Relaxed structures from a DFT study of Sn on In's site near the interface of amorphous HfO2 on amorphous In3GaZn2O8

They can include metastable forms and reference structures, such as a clean host or a free molecule. Learned potentials proposed many of the starting structures, and made any amorphous part.

A periodic cell (Ga10Hf40In29O160SnZn20, net moment 1 μB), relaxed in r2SCAN:
260
Lattice="11 0 0 0 11 0 0 0 26.6804" pbc="T T T"
O 4.353 5.722 0.319
In 1.713 9.245 0.258
O 5.133 10.964 0.49
Ga 0.835 4.085 0.734
O 3.443 8.228 0.704
In 9.608 1.845 0.933
O 10.5 5.408 0.895
Zn 5.078 1.845 1.073
O 0.336 7.82 1.161
O 7.015 5.293 1.417
Zn 6.887 7.362 1.435
O 7.517 9.653 1.506
O 8.849 7.377 1.608
Sn 9.607 9.361 1.779
O 0.558 2.615 1.894
In 4.808 9.479 1.941
O 0.627 10.194 1.873
In 1.835 0.956 2
O 1.924 5.053 1.975
In 3.647 6.474 2.103
In 8.882 5.241 2.343
O 9.268 0.341 2.43
Zn 7.219 0.393 2.354
O 3.561 2.141 2.387
Ga 0.716 6.453 2.414
O 6.417 2.248 2.504
Zn 5.936 4.103 2.458
O 9.123 3.166 2.738
O 5.366 7.594 2.745
O 3.079 10.401 2.887
Zn 3.028 3.768 3.303
O 2.103 7.349 3.268
O 4.591 4.997 3.452
O 5.747 10.66 3.518
O 10.492 5.895 3.664
In 1.522 9.247 3.721
Zn 4.23 0.846 3.805
O 10.169 9.056 3.794
Zn 7.735 2.453 3.975
In 10.98 3.375 3.986
O 0.688 1.248 4.224
O 7.86 5.585 4.223
In 9.931 0.114 4.524
In 5.735 6.558 4.667
In 9.199 7.338 4.686
O 1.851 3.909 4.794
O 7.976 0.67 4.894
O 7.246 8.064 4.875
In 6.611 9.916 5.322
O 3.487 1.328 5.459
O 9.762 3.636 5.634
O 7.024 3.081 5.68
O 3.812 6.893 5.669
O 1.828 9.264 5.766
Ga 8.057 4.639 5.862
In 1.527 1.193 6.217
In 2.588 5.245 6.224
O 4.721 9.696 6.332
O 6.294 5.492 6.369
O 10.657 0.045 6.511
O 9.878 7.957 6.543
Ga 3.342 8.445 6.536
Ga 4.238 0.407 6.885
In 7.612 1.416 6.945
Zn 5.472 3.578 6.882
Zn 0.31 9.174 6.992
O 7.456 10.345 7.194
O 5.548 1.56 7.412
O 8.809 5.327 7.434
O 3.795 4.214 7.513
O 0.986 5.537 7.463
In 10.553 3.98 7.666
O 2.712 0.313 7.884
O 0.836 2.267 7.92
Ga 9.132 7.066 7.936
O 9.054 2.323 8.081
Zn 6.353 6.062 8.175
O 2.842 8.085 8.282
In 10.301 0.581 8.561
O 7.522 7.559 8.749
O 6.319 4.078 8.804
O 0.49 9.764 8.865
Zn 1.452 6.721 8.966
In 7.015 9.682 9.095
Zn 2.122 1.948 9.35
O 10.401 7.025 9.281
Zn 5.397 1.303 9.416
In 2.631 9.812 9.508
In 4.3 4.46 9.562
O 4.947 10.37 9.599
O 7.266 1.179 9.707
O 9.046 10.024 9.732
In 7.997 3.346 9.755
O 10.027 4.241 9.797
O 5.261 6.431 9.82
O 3.975 2.44 9.891
O 2.634 5.647 10.233
Ga 10.505 8.795 10.258
O 10.419 1.202 10.519
O 2.303 0.459 10.736
O 1.331 8.011 10.712
Ga 9.789 5.907 10.778
In 6.997 7.065 11.001
In 3.74 7.216 11.069
O 1.642 2.965 11.193
O 7.991 5.259 11.17
O 6.637 9.097 11.174
In 8.519 0.555 11.252
O 9.158 7.659 11.335
In 10.593 3.034 11.585
O 3.528 9.162 11.624
Ga 5.138 10.129 11.569
Zn 0.753 0.386 11.842
O 8.481 2.686 11.772
In 3.551 1.921 11.932
O 4.047 4.076 12.091
In 2.021 4.797 12.108
O 10.8 9.693 12.08
O 5.427 0.89 12.238
O 10.858 5.241 12.182
O 5.367 6.774 12.533
In 1.347 8.355 12.79
Zn 8.052 4.218 12.902
In 9.126 8.792 13.104
O 8.071 10.699 13.054
O 10.815 1.512 13.155
O 2.557 6.588 13.219
Ga 4.978 5.11 13.254
O 2.607 0.997 13.576
O 5.208 9.856 13.687
O 6.396 4.11 13.796
O 10.709 7.514 13.886
O 1.226 3.935 13.966
Zn 5.86 8.043 13.982
O 7.713 7.695 14.069
Hf 6.36 0.424 14.214
Zn 3.38 10.368 14.333
O 9.196 4.608 14.417
Hf 10.979 5.599 14.382
Zn 9.772 0.723 14.669
Hf 1.179 2.039 14.687
O 2.234 8.776 14.693
O 4.314 5.299 14.998
O 5.202 1.937 15.093
Hf 3.136 6.985 15.345
O 8.076 0.453 15.402
O 0.475 10.95 15.385
Zn 8.287 6.711 15.563
O 10.427 2.433 15.667
O 4.894 7.978 15.678
Hf 5.816 3.905 15.765
O 1.489 5.916 15.851
O 2.46 2.383 16.229
O 5.857 10.769 16.184
O 10.001 5.962 16.267
O 3.117 10.727 16.291
O 7.481 2.817 16.385
Hf 9.255 3.872 16.431
O 6.945 5.46 16.385
Hf 1.365 9.743 16.655
Hf 4.341 1.213 16.842
O 7.644 7.952 17.047
Hf 5.816 8.943 17.199
Hf 7.79 0.929 17.322
O 4.654 3.421 17.347
O 2.516 7.832 17.306
O 10.806 8.299 17.373
O 0.141 4.119 17.6
Hf 0.647 6.428 17.664
O 9.484 10.691 17.659
Hf 2.025 3.324 17.911
O 9.247 2.086 18.248
O 8.624 4.654 18.225
O 5.944 1.283 18.313
Hf 7.074 6.029 18.349
Hf 9.045 8.816 18.33
O 5.308 7.394 18.429
O 4.494 9.908 18.532
O 7.232 10.035 18.528
O 1.299 10.672 18.471
O 3.366 1.887 18.675
O 2.192 5.189 18.726
O 0.9 2.138 19.122
Hf 10.493 0.567 19.222
Hf 3.588 8.15 19.336
Hf 5.239 3.005 19.431
Hf 10.052 3.682 19.431
O 5.981 4.826 19.358
O 10.678 5.876 19.512
O 8.345 7.198 19.493
O 1.474 7.719 19.738
O 10.017 9.488 19.997
Hf 5.919 10.709 20.043
Hf 2.513 0.663 20.076
O 6.835 2.441 20.492
Hf 1.527 5.78 20.638
O 4.528 1.044 20.726
O 9.831 1.939 20.703
O 8.731 4.507 20.749
O 3.622 6.604 20.66
O 2.729 9.696 20.727
O 5.114 9.057 20.926
O 0.649 0.182 21.001
O 0.497 3.99 21.036
O 4.285 3.694 21.13
Hf 9.294 6.36 21.14
Hf 0.708 9.075 21.188
O 7.35 10.686 21.402
O 2.309 1.922 21.703
O 0.102 6.983 21.89
Hf 7.486 3.482 21.982
Hf 0.33 2.138 22.063
O 8.027 7.63 22.098
Hf 4.407 5.495 22.195
O 6.418 5.205 22.377
O 2.267 5.631 22.532
Hf 4.152 2.151 22.639
Hf 3.921 9.127 22.579
Hf 8.213 9.54 22.674
O 1.97 8.561 22.824
O 10.227 9.41 22.797
O 4.184 0.03 23.11
O 8.86 5.387 23.099
O 6.191 2.36 23.243
O 8.902 2.608 23.263
O 4.832 7.363 23.275
O 4.047 4.059 23.614
O 0.628 0.663 23.721
O 0.45 3.237 23.8
Hf 7.259 6.599 23.799
Hf 1.361 6.862 23.814
O 7.3 8.662 24.3
O 8.632 10.922 24.27
Hf 9.742 4.185 24.513
O 3.226 1.843 24.558
Hf 7.526 1.711 24.667
Hf 10.525 10.263 24.686
O 6.139 0.188 24.894
O 10.941 5.892 24.894
O 3.767 9.19 24.85
O 5.776 5.791 25.006
O 2.815 6.308 25.045
Hf 4.132 0.112 25.247
O 0.563 8.483 25.241
Hf 1.189 1.899 25.264
O 8.058 3.518 25.475
O 8.397 6.32 25.506
Hf 3.877 4.296 25.586
Hf 4.496 7.371 25.59
Hf 7.262 9.918 26.094
O 10.854 0.586 26.192
O 10.607 3.137 26.181
O 5.31 3.116 26.33
O 2.175 3.515 26.274
Zn 6.761 4.666 26.302
Hf 10.043 7.087 26.328
O 9.326 9.194 26.309
O 2.399 0.292 26.508
O 7.921 0.97 26.624
O 6.03 8.315 26.601

A periodic cell (Ga10Hf40In29O160SnZn20, charge +1), relaxed in r2SCAN:
260
Lattice="11 0 0 0 11 0 0 0 26.6804" pbc="T T T"
O 4.365 5.736 0.334
In 1.715 9.25 0.252
O 5.135 10.985 0.512
Ga 0.849 4.094 0.741
O 3.439 8.238 0.721
In 9.622 1.853 0.936
O 10.515 5.423 0.919
Zn 5.075 1.865 1.078
O 0.325 7.847 1.183
O 7.029 5.309 1.427
Zn 6.894 7.376 1.449
O 7.532 9.656 1.518
O 8.854 7.389 1.65
Sn 9.614 9.371 1.785
O 0.578 2.626 1.915
In 4.811 9.486 1.94
O 0.634 10.211 1.881
In 1.855 0.964 1.971
O 1.931 5.066 1.982
In 3.647 6.489 2.109
Zn 7.214 0.42 2.298
O 9.273 0.349 2.439
O 3.567 2.15 2.399
Zn 5.933 4.12 2.444
In 8.89 5.245 2.354
Ga 0.714 6.459 2.418
O 6.426 2.271 2.508
O 9.136 3.169 2.747
O 5.364 7.606 2.761
O 3.081 10.413 2.889
Zn 3.034 3.781 3.3
O 2.098 7.357 3.276
O 4.598 5.007 3.454
O 5.754 10.683 3.505
O 10.494 5.911 3.675
In 1.518 9.258 3.697
Zn 4.226 0.847 3.816
O 10.173 9.076 3.803
Zn 7.733 2.456 3.98
In 10.993 3.365 3.991
O 0.683 1.242 4.24
O 7.867 5.593 4.231
In 9.922 0.128 4.526
In 5.737 6.567 4.671
In 9.197 7.346 4.676
O 1.853 3.934 4.78
O 7.975 0.679 4.903
O 7.252 8.08 4.859
In 6.606 9.93 5.304
O 3.477 1.326 5.467
O 9.765 3.622 5.624
O 7.027 3.084 5.686
O 3.803 6.903 5.654
O 1.812 9.297 5.739
Ga 8.06 4.639 5.864
In 1.524 1.141 6.227
In 2.59 5.251 6.228
O 4.712 9.702 6.298
O 6.297 5.505 6.367
O 10.637 0.028 6.507
O 9.881 7.944 6.532
Ga 3.325 8.461 6.508
Ga 4.238 0.404 6.892
Zn 5.476 3.581 6.889
In 7.605 1.415 6.962
Zn 0.308 9.162 6.994
O 7.436 10.343 7.182
O 5.543 1.563 7.407
O 8.821 5.318 7.423
O 3.805 4.234 7.512
O 0.985 5.527 7.46
In 10.559 3.968 7.663
O 2.71 0.284 7.88
O 0.837 2.247 7.91
Ga 9.134 7.056 7.93
O 9.061 2.32 8.072
Zn 6.34 6.063 8.18
O 2.802 8.093 8.236
In 10.297 0.577 8.564
O 7.524 7.553 8.734
O 6.321 4.079 8.798
O 0.48 9.764 8.855
Zn 1.454 6.715 8.969
In 7.011 9.67 9.086
O 10.402 7.022 9.274
Zn 5.398 1.3 9.423
Zn 2.114 1.938 9.353
In 2.623 9.787 9.518
In 4.299 4.459 9.572
O 4.955 10.366 9.58
O 7.271 1.19 9.686
O 9.038 10.025 9.719
In 8 3.351 9.755
O 10.029 4.236 9.789
O 5.259 6.43 9.827
O 3.971 2.436 9.878
O 2.632 5.651 10.231
Ga 10.498 8.795 10.255
O 10.415 1.198 10.518
O 2.299 0.451 10.729
O 1.329 8.025 10.698
Ga 9.791 5.903 10.774
In 7 7.061 11.005
In 3.748 7.191 11.119
In 8.51 0.556 11.246
O 1.642 2.96 11.184
O 7.995 5.255 11.162
O 6.64 9.093 11.162
O 9.159 7.658 11.328
In 10.592 3.03 11.589
O 3.536 9.156 11.598
Ga 5.142 10.124 11.562
Zn 0.754 0.385 11.846
O 8.479 2.685 11.766
In 3.552 1.916 11.925
O 4.053 4.08 12.075
In 2.02 4.789 12.106
O 10.796 9.692 12.073
O 5.428 0.887 12.22
O 10.858 5.235 12.175
O 5.391 6.767 12.543
In 1.343 8.353 12.784
Zn 8.051 4.213 12.903
O 8.063 10.696 13.044
In 9.127 8.793 13.102
O 10.817 1.513 13.156
O 2.585 6.597 13.183
Ga 4.981 5.101 13.257
O 2.608 0.997 13.569
O 5.207 9.855 13.678
O 6.396 4.098 13.796
O 10.711 7.505 13.873
O 1.23 3.936 13.96
Zn 5.869 8.047 13.991
O 7.721 7.697 14.072
Hf 6.362 0.423 14.215
Zn 3.381 10.37 14.334
O 9.194 4.6 14.417
Hf 10.973 5.593 14.381
Zn 9.779 0.728 14.678
Hf 1.185 2.038 14.69
O 2.238 8.773 14.682
O 4.314 5.3 14.996
O 5.203 1.935 15.093
Hf 3.142 6.993 15.347
O 8.08 0.451 15.398
O 0.483 10.953 15.385
Zn 8.287 6.715 15.57
O 10.435 2.438 15.67
O 4.899 7.981 15.682
Hf 5.819 3.904 15.768
O 1.489 5.923 15.84
O 2.464 2.383 16.232
O 5.862 10.768 16.184
O 10.001 5.959 16.266
O 3.121 10.724 16.291
O 7.483 2.815 16.387
Hf 9.255 3.871 16.437
O 6.947 5.458 16.39
Hf 1.367 9.745 16.662
Hf 4.344 1.212 16.845
O 7.647 7.952 17.054
Hf 5.82 8.945 17.206
Hf 7.794 0.928 17.322
O 2.518 7.832 17.303
O 4.661 3.421 17.351
O 10.809 8.297 17.377
O 0.144 4.123 17.605
Hf 0.649 6.426 17.66
O 9.489 10.692 17.663
Hf 2.027 3.325 17.915
O 8.626 4.656 18.233
O 5.948 1.284 18.317
O 9.251 2.088 18.251
Hf 9.05 8.817 18.336
Hf 7.074 6.03 18.355
O 5.31 7.395 18.434
O 4.497 9.912 18.539
O 7.236 10.037 18.534
O 1.302 10.674 18.477
O 3.37 1.89 18.68
O 2.195 5.193 18.729
O 0.903 2.142 19.131
Hf 10.495 0.571 19.227
Hf 3.595 8.154 19.343
Hf 5.243 3.004 19.433
Hf 10.054 3.687 19.436
O 5.987 4.824 19.369
O 10.682 5.882 19.519
O 8.344 7.2 19.501
O 1.482 7.726 19.747
O 10.022 9.489 20.004
Hf 5.925 10.714 20.048
Hf 2.517 0.666 20.08
O 6.836 2.434 20.5
Hf 1.532 5.786 20.64
O 4.53 1.046 20.733
O 9.832 1.945 20.711
O 3.628 6.606 20.668
O 2.733 9.701 20.739
O 8.74 4.513 20.767
O 5.117 9.06 20.931
O 0.652 0.189 21.008
O 0.503 3.993 21.043
O 4.296 3.695 21.141
Hf 9.298 6.369 21.143
Hf 0.713 9.079 21.193
O 7.35 10.689 21.415
O 2.316 1.924 21.712
O 0.106 6.99 21.9
Hf 7.486 3.48 21.982
Hf 0.337 2.145 22.06
O 8.029 7.639 22.111
Hf 4.413 5.496 22.198
O 6.426 5.21 22.389
O 2.273 5.634 22.54
Hf 4.157 2.153 22.644
Hf 3.924 9.133 22.581
Hf 8.213 9.547 22.688
O 1.973 8.566 22.836
O 10.226 9.421 22.811
O 4.199 0.032 23.123
O 8.869 5.402 23.121
O 6.196 2.366 23.263
O 8.897 2.616 23.28
O 4.834 7.372 23.291
O 4.051 4.063 23.625
O 0.635 0.667 23.731
O 0.452 3.241 23.809
Hf 7.266 6.604 23.804
Hf 1.367 6.864 23.814
O 7.305 8.666 24.321
O 8.632 10.928 24.298
Hf 9.747 4.191 24.519
O 3.229 1.843 24.569
Hf 7.528 1.725 24.684
Hf 10.531 10.274 24.689
O 6.146 0.195 24.918
O 10.947 5.899 24.912
O 3.758 9.2 24.871
O 5.781 5.8 25.016
O 2.819 6.315 25.06
Hf 4.141 0.119 25.255
Hf 1.197 1.913 25.263
O 0.564 8.491 25.254
O 8.078 3.519 25.508
O 8.397 6.335 25.533
Hf 3.888 4.311 25.594
Hf 4.5 7.381 25.592
Hf 7.273 9.919 26.099
O 10.864 0.602 26.204
O 10.623 3.154 26.201
O 5.324 3.136 26.346
O 2.193 3.515 26.292
Zn 6.78 4.688 26.306
Hf 10.05 7.092 26.337
O 9.338 9.205 26.335
O 2.407 0.296 26.529
O 6.022 8.336 26.629
O 7.921 0.976 26.66

A periodic cell (Ga10Hf40In29O160SnZn20, charge +1), relaxed in HSE06:
260
Lattice="11 0 0 0 11 0 0 0 26.6804" pbc="T T T"
O 4.358 5.782 0.328
In 1.707 9.242 0.25
O 5.116 0.003 0.525
Ga 0.839 4.088 0.747
O 3.443 8.268 0.712
In 9.633 1.844 0.937
O 10.513 5.426 0.923
Zn 5.076 1.872 1.103
O 0.333 7.847 1.171
O 7.057 5.322 1.425
Zn 6.893 7.386 1.444
O 7.543 9.674 1.508
O 8.86 7.412 1.628
Sn 9.612 9.384 1.779
In 1.876 0.953 1.917
O 0.598 2.603 1.911
In 4.799 9.502 1.94
O 0.628 10.21 1.874
O 1.93 5.082 1.961
In 3.647 6.514 2.102
Zn 7.209 0.414 2.329
O 9.277 0.353 2.437
O 3.557 2.142 2.417
Zn 5.942 4.136 2.419
In 8.904 5.253 2.364
Ga 0.714 6.466 2.41
O 6.449 2.284 2.51
O 9.169 3.182 2.75
O 5.356 7.627 2.755
O 3.061 10.414 2.879
O 2.099 7.378 3.245
Zn 3.029 3.806 3.269
O 4.603 5.028 3.422
O 5.731 10.682 3.518
O 10.478 5.972 3.661
In 1.508 9.261 3.682
Zn 4.184 0.835 3.836
O 10.157 9.089 3.791
Zn 7.754 2.463 3.98
In 0.004 3.326 4.006
O 7.875 5.602 4.231
O 0.646 1.244 4.289
In 9.908 0.118 4.532
O 1.845 3.982 4.743
In 5.722 6.568 4.667
In 9.18 7.364 4.667
O 7.969 0.666 4.895
O 7.233 8.082 4.851
In 6.584 9.921 5.307
O 3.438 1.287 5.495
O 9.777 3.641 5.618
O 7.045 3.083 5.688
O 3.784 6.893 5.652
O 1.791 9.29 5.718
Ga 8.066 4.642 5.856
In 2.576 5.239 6.228
In 1.501 1.073 6.255
O 6.299 5.508 6.347
O 4.693 9.691 6.293
O 9.869 7.909 6.525
Ga 3.304 8.455 6.495
O 10.61 10.995 6.516
Ga 4.228 0.384 6.914
In 7.593 1.407 6.949
Zn 5.487 3.581 6.891
Zn 0.288 9.139 6.991
O 7.402 10.346 7.177
O 5.536 1.556 7.39
O 8.812 5.293 7.429
O 3.817 4.256 7.501
O 0.989 5.482 7.475
In 10.552 3.939 7.658
O 2.704 0.246 7.9
O 0.825 2.214 7.907
Ga 9.134 7.024 7.928
O 9.056 2.288 8.051
Zn 6.339 6.043 8.171
O 2.761 8.096 8.216
In 10.274 0.559 8.568
O 7.522 7.537 8.719
O 6.319 4.072 8.802
O 0.447 9.751 8.858
Zn 1.451 6.694 8.975
In 7.012 9.638 9.073
O 10.392 7.002 9.275
Zn 5.405 1.304 9.415
Zn 2.106 1.911 9.357
In 2.586 9.755 9.529
In 4.289 4.451 9.554
O 5.003 10.371 9.555
O 7.276 1.243 9.707
In 8.002 3.343 9.746
O 9.011 10.026 9.721
O 10.013 4.214 9.778
O 5.251 6.406 9.828
O 3.965 2.438 9.876
O 2.641 5.644 10.243
Ga 10.479 8.783 10.257
O 10.401 1.18 10.518
O 2.295 0.426 10.733
O 1.305 8.028 10.7
Ga 9.782 5.883 10.769
In 6.988 7.035 10.984
In 3.763 7.158 11.146
O 6.629 9.052 11.145
In 8.495 0.566 11.242
O 1.632 2.946 11.176
O 7.993 5.25 11.157
O 9.148 7.644 11.316
O 3.559 9.129 11.526
Ga 5.149 10.11 11.527
In 10.592 3.01 11.575
Zn 0.738 0.368 11.843
O 8.496 2.688 11.762
In 3.547 1.901 11.913
O 4.034 4.057 12.092
In 2.016 4.765 12.099
O 10.781 9.671 12.08
O 5.411 0.865 12.205
O 10.857 5.21 12.158
O 5.399 6.734 12.545
In 1.306 8.308 12.779
Zn 8.038 4.196 12.903
O 8.041 10.683 13.017
In 9.106 8.782 13.076
O 10.825 1.509 13.157
O 2.59 6.585 13.156
Ga 4.963 5.079 13.266
O 2.618 1.003 13.562
O 5.197 9.848 13.668
O 6.383 4.083 13.797
O 1.232 3.93 13.948
O 10.687 7.474 13.85
Zn 5.864 8.04 13.979
O 7.723 7.737 14.104
Hf 6.358 0.406 14.202
Zn 3.37 10.362 14.327
O 9.184 4.592 14.418
Hf 10.962 5.567 14.367
O 2.226 8.762 14.648
Zn 9.793 0.74 14.701
Hf 1.196 2.03 14.682
O 4.315 5.298 15.003
O 5.214 1.921 15.096
Hf 3.131 6.994 15.341
O 8.077 0.458 15.381
O 0.498 10.959 15.398
Zn 8.286 6.716 15.574
O 10.451 2.452 15.664
O 4.89 7.975 15.677
Hf 5.824 3.897 15.769
O 1.48 5.914 15.816
O 2.467 2.376 16.233
O 5.874 10.764 16.186
O 10.005 5.947 16.254
O 3.128 10.713 16.288
O 7.485 2.81 16.393
Hf 9.255 3.865 16.441
O 6.954 5.447 16.394
Hf 1.377 9.74 16.672
Hf 4.347 1.211 16.842
O 7.643 7.938 17.073
Hf 5.814 8.935 17.2
Hf 7.787 0.92 17.309
O 4.671 3.396 17.345
O 2.487 7.826 17.267
O 10.799 8.292 17.384
O 0.142 4.123 17.607
Hf 0.645 6.419 17.635
O 9.473 10.69 17.67
Hf 2.022 3.32 17.91
O 9.255 2.087 18.241
O 8.637 4.661 18.231
O 5.948 1.272 18.324
Hf 9.045 8.815 18.345
Hf 7.08 6.026 18.355
O 5.311 7.393 18.435
O 4.5 9.9 18.535
O 7.226 10.028 18.53
O 1.298 10.677 18.477
O 3.371 1.897 18.681
O 2.187 5.19 18.715
O 0.906 2.141 19.13
Hf 10.493 0.575 19.221
O 5.988 4.811 19.347
Hf 5.247 2.996 19.437
Hf 10.055 3.689 19.434
Hf 3.627 8.154 19.387
O 10.694 5.894 19.517
O 8.347 7.198 19.509
O 1.517 7.736 19.764
O 10.029 9.495 20.003
Hf 5.909 10.703 20.034
Hf 2.509 0.679 20.081
O 6.833 2.436 20.509
Hf 1.539 5.793 20.629
O 4.525 1.041 20.73
O 9.838 1.951 20.702
O 3.637 6.575 20.666
O 8.739 4.514 20.761
O 2.727 9.722 20.755
O 5.082 9.038 20.914
O 0.649 0.2 21.001
O 0.502 3.999 21.034
Hf 9.309 6.365 21.138
O 4.32 3.692 21.159
Hf 0.718 9.088 21.191
O 7.321 10.651 21.411
O 2.319 1.931 21.715
O 0.115 6.995 21.894
Hf 7.482 3.491 21.984
Hf 0.338 2.156 22.052
O 8.047 7.634 22.117
Hf 4.409 5.494 22.221
O 6.426 5.221 22.396
O 2.271 5.637 22.535
Hf 4.163 2.154 22.648
Hf 3.916 9.146 22.593
Hf 8.22 9.541 22.684
O 1.974 8.57 22.837
O 10.233 9.426 22.809
O 4.215 0.041 23.13
O 8.871 5.398 23.109
O 6.201 2.369 23.268
O 8.893 2.627 23.276
O 4.827 7.385 23.286
O 4.052 4.058 23.642
O 0.627 0.681 23.723
O 0.435 3.247 23.809
Hf 7.276 6.604 23.801
Hf 1.365 6.867 23.806
O 7.323 8.665 24.318
O 8.638 10.922 24.286
Hf 9.736 4.207 24.527
O 3.224 1.833 24.573
Hf 7.545 1.723 24.672
Hf 10.539 10.281 24.683
O 6.153 0.205 24.934
O 10.953 5.908 24.914
O 3.763 9.211 24.858
O 5.782 5.822 25.017
O 2.829 6.326 25.047
Hf 1.19 1.929 25.248
Hf 4.146 0.123 25.26
O 0.569 8.501 25.252
O 8.062 3.523 25.49
O 8.416 6.315 25.516
Hf 3.869 4.348 25.605
Hf 4.507 7.403 25.589
Hf 7.293 9.928 26.095
O 10.872 0.613 26.191
O 10.611 3.157 26.209
O 2.179 3.528 26.282
Zn 6.777 4.695 26.304
Hf 10.051 7.098 26.344
O 9.354 9.216 26.335
O 5.285 3.197 26.415
O 2.402 0.28 26.526
O 7.949 0.983 26.639
O 6.03 8.357 26.619
